According to PBEsol, Ru_6 on clean rutile TiO₂(110) (adsorbed without reacting with the surface) (remark: the same calculation in r2SCAN+rVV10 missed its lab check; depends on the slab's thickness; the flat form isn't level) has an energy of the heaped or upright form less the flat-lying form of -2.46 eV.

At the PBEsol on HSE06 geometries level, a vacancy of O next to a vacancy of O in HfZrO4 (Pc) (polar orthorhombic phase, Hf and Zr in alternate (001) planes, charge -1, spin 1/2, on the O site with 2 Hf and 2 Zr at a mean 2.19 Å and the O site with 2 Hf and 2 Zr at a mean 2.19 Å, about C1 symmetry, nucleus: Zr with 5 O at 2.12 to 2.28 Å, with the most spin) (remark: this charge is never the stable one) shows a net spin within the atom's Voronoi cell of 0.302 electrons.

At the transition-state theory on HSE06-D3(BJ)//r2SCAN+rVV10 level, the reaction O-H* + HfCp(NMe2)3 → O-Hf(C5H5)(NMe2)2* + HNMe2 (HfCp(NMe2)3 = (cyclopentadienyl)tris(dimethylamido)hafnium) at a full inhibitor layer of methanethiol (bound by MeSH + OH* → CH3S* + H2O; 3.3 per nm²), less one molecule per cell, on amorphous HfO2 with 6.7 OH per nm² (1.19 nm² cell, gas at 10 Pa) (remark: not checked against measurements; one patch of a glass that a learned potential made; with estimated vibrations) shows an Arrhenius activation energy at 250 °C, relative to the adsorbed state of 0.54 eV, a log10(k/s⁻¹) from the adsorbed state at 250 °C of 5.2 and a log10 of the reactive sticking probability at 250 °C of -0.6.

According to rev-vdW-DF2, the reaction NHN* → N2* + H* on Mo(111) (remark: not checked against measurements) has an energy of reaction with all species adsorbed separately of -0.58 eV.

At the transition-state theory on optB88-vdW//r2SCAN+rVV10 level, the reaction O-H* + HfCl4 → O-HfCl3* + HCl at a full inhibitor layer of acetic acid (bound by AcOH + OH* → C2H3O2* + H2O; 3.4 per nm²), less one molecule per cell, on a-SiO₂ with a surface OH coverage of 4.1 per nm² (1.45 nm² surface unit cell, gas-phase pressure of 10 Pa) (remark: not checked against measurements; one patch of a glass that a learned potential made; the slab has a lower form; with estimated vibrations) shows a log10 of the net rate per site in s⁻¹ at 150 °C, for this reaction in the absence of competing ones of 3.9, a log10 of the net rate per site in s⁻¹ at 250 °C, for this reaction in the absence of competing ones of 3.9 and a log10 of the net rate per site in s⁻¹ at 350 °C, for this reaction in the absence of competing ones of 3.4.

At the HISS level, F on O's site in amorphous InGaZnO4 of low density (4.75 g/cm³) (mean over sites, Fermi level at the conduction band minimum, against ½F2 and ½O2) (remark: a learned potential made the glass; not checked against measurements) shows a defect formation energy E^f[X^q] for q = +1 of -0.30 eV.

At the PBEsol level, SiC (F4̄3m, no. 216) (sheared along [112̄] on (111), cell otherwise free to relax) shows a τ_true at shear strain γ = 1.4% of 2.05 GPa, a τ_true at shear strain γ = 3.5% of 4.94 GPa, a τ_true at shear strain γ = 7% of 9.24 GPa, a τ_true at shear strain γ = 10.5% of 12.9 GPa, a τ_true at shear strain γ = 14% of 16.0 GPa and a τ_true at shear strain γ = 17.5% of 18.6 GPa.

According to ωB97M-V//r2SCAN+rVV10, the reaction NH3(g) + H* → NH2* + H2(g) (exchange with a surface group; the molecule's H atom bonds to the surface group's H atom, and the rest of the molecule stays on the surface) at a surface Al atom on otherwise uncovered (101̄0) surface of AlN (surface supercell of 1.23 nm²) (remark: not checked against measurements; a higher saddle may lie on the way; the barrier may be largely the molecule's release from another site; the saddle covers only a later part of the step; the saddle may be that of another motion) has a forward reaction barrier from the adsorbed state of 1.04 eV, a transition-state energy relative to the separated reactants of -1.01 eV, a reverse barrier height with respect to the products in their adsorbed state of 0.03 eV and an overall energy barrier including desorption (largest rise from any state to a later one) of 1.29 eV.